Within r²SCAN+rVV10, a surface Ag atom (bonded to 9 Ag, and to C of the adsorbate; 0.1 Å above the adsorbate-free surface's top heavy atom) beside the adsorbed product of the step ZnEt2 → ZnEt* + Et* on pristine silver (111) substrate (surface concentration Γ = 0.87 nm⁻²) (remark: the product may have lower forms) is found to have a minimum bond distance r_min(Ag–Ag) of 2.87 Å, a longest Ag-Ag bond distance of 2.97 Å and an Ag–C bond length to the adsorbate of 2.21 Å.